A neutral Sc vacancy in Sc2SbBi in R-3m (28-atom cell, from the pure elements) was studied in WC (remark: doubtful: it includes the strain energy of another functional's geometry), where its formation enthalpy equals 3.39 eV.

Within PET-OMat-S (machine-learned potential), a neutral native Si interstitial (Si_i) in Zr3Ni4Si4 in Immm (relative to the pure elements, supercell of 33 atoms) is found to have a formation enthalpy of 1.96 eV.

Within PBEsol, a neutral La vacancy (next to 2 N) in La4NP2Bi in Cmcm (32-atom cell, from the pure elements) (remark: doubtful: it relaxed to a cell whose proportions differ from the given one's by over 8%) is found to have a formation enthalpy of 5.92 eV.

A neutral O vacancy (site 3 of 4) in HBiSe2O6 in Cmc21 (60-atom cell, from the pure elements) was studied in r2SCAN+D3(BJ) (remark: doubtful: it includes the strain energy of another functional's geometry), where its formation enthalpy equals 2.55 eV.

A neutral Na-on-K antisite in KNa2Ag3P2 in R-3m (32-atom cell, from the pure elements) was studied in PET-OMAD-S+D3(BJ) (machine-learned potential), where its formation enthalpy equals 0.52 eV.

A neutral Pd antisite on the Mg site (Pd_Mg) in Mg2HfPd9 in P4/mmm (relative to the pure elements, supercell of 48 atoms) was studied in PET-MAD-S 1.6 (machine-learned potential), where its formation enthalpy equals 1.76 eV.

Within vdW-DF3-opt2, a neutral F interstitial defect (F_i) in TiPt3Se8 in P-3m1 (relative to the pure elements, supercell of 36 atoms) (remark: doubtful: it includes the strain energy of another functional's geometry) is found to have a formation enthalpy of -2.00 eV.

A neutral Nb antisite on the Ta site (Nb_Ta) in TaNbW6 in P4/mmm (relative to the pure elements, supercell of 32 atoms) was studied in optB88-vdW (remark: doubtful: it includes the strain energy of another functional's geometry), where its formation enthalpy equals 0.12 eV.

Within HSE06, the neutral O vacancy (V_O) (next to 1 Ga and 2 Si) in CuGaSi2O6 in R3 (relative to the pure elements, supercell of 40 atoms) (remark: doubtful: it includes the strain energy of another functional's geometry) is found to have a formation enthalpy of 4.92 eV.

A neutral Ga-on-Rh antisite (next to 4 Ga, 1 Ge and 8 Rh) in Rh5Ga2Ge in Pbam (32-atom cell, from the pure elements) was studied in PBEsol, where its formation enthalpy equals -0.12 eV.

Within HSE06, the neutral Sc vacancy (V_Sc) (site 1 of 2) in ScAlN2 in R3m (relative to the pure elements, supercell of 32 atoms) (remark: doubtful: it includes the strain energy of another functional's geometry) is found to have a formation enthalpy of 9.50 eV.

A neutral Ni vacancy (site 1 of 3) in Y2Ni4CuAs3 in P-4m2 (30-atom cell, from the pure elements) was studied in PBEsol, where its formation enthalpy equals 0.76 eV.

The neutral Nb vacancy (V_Nb) in LiSc2NbO6 in R3 (relative to the pure elements, supercell of 40 atoms) was studied in PBEsol, where its formation enthalpy equals 16.96 eV.

The neutral Pt vacancy (V_Pt) (site 1 of 4) in Sc2CrPt9 in P4/mmm (relative to the pure elements, supercell of 24 atoms) was studied in PBEsol, where its formation enthalpy equals 2.10 eV.

A neutral Te vacancy (next to 3 Mo) in SnMoTe4 in P-6m2 (24-atom cell, from the pure elements) was studied in r2SCAN+rVV10, where its formation enthalpy equals 3.41 eV.

A neutral Cr vacancy in Tl2Cr2PbO8 in R-3m (26-atom cell, from the pure elements) was studied in HSE06 (remark: doubtful: it includes the strain energy of another functional's geometry), where its formation enthalpy equals 9.60 eV.

A neutral F interstitial defect (F_i) in Ag2HgSe2 in C2/m (relative to the pure elements, supercell of 35 atoms) was studied in HSE06 (remark: doubtful: it includes the strain energy of another functional's geometry), where its formation enthalpy equals -1.03 eV.

Within r2SCAN+rVV10, the neutral Si vacancy (V_Si) (site 9 of 14) in SnGeSi14 in R3m (relative to the pure elements, supercell of 48 atoms) (remark: doubtful) is found to have a formation enthalpy of 3.79 eV.

Within HSE06, a neutral La antisite on the Y site (La_Y) in LaYPd5Ga2 in P4/mmm (relative to the pure elements, supercell of 36 atoms) (remark: doubtful: it includes the strain energy of another functional's geometry) is found to have a formation enthalpy of 0.02 eV.

Within r2SCAN+D3(BJ)-ATM, the neutral Pd vacancy (V_Pd) in KPdH in Cmcm (relative to the pure elements, supercell of 36 atoms) is found to have a formation enthalpy of 0.40 eV.

Within r2SCAN, the neutral Ag vacancy (V_Ag) in Ag3InTiSe4 in P-43m (relative to the pure elements, supercell of 36 atoms) is found to have a formation enthalpy of 1.00 eV.

Within PBEsol, a neutral native I interstitial (I_i) in AgCu2I4 in P-42m (relative to the pure elements, supercell of 28 atoms) is found to have a formation enthalpy of 0.81 eV.

Within HSE06, the neutral Zr vacancy (V_Zr) in Zr3PdAu2Zn3 in P-62m (relative to the pure elements, supercell of 27 atoms) (remark: doubtful: it includes the strain energy of another functional's geometry) is found to have a formation enthalpy of 2.49 eV.

Within HSE06, a neutral Al antisite on the Ga site (Al_Ga) (site 2 of 3) in Ga6AlAs7 in C2 (relative to the pure elements, supercell of 56 atoms) (remark: doubtful: it includes the strain energy of another functional's geometry) is found to have a formation enthalpy of -0.32 eV.